DFT results

## orthorhombic ScBO3 (scandium borate) [Cmcm]
diffusion Monte Carlo on cohesion (with LDA's fixed nodes, against r2SCAN) results
cohesive energy correction ΔE_coh from diffusion quantum Monte Carlo: -0.07 eV/atom

## trigonal Np2O2S [P-3m1]
r²SCAN results
mean atomic volume: 18 Å3/atom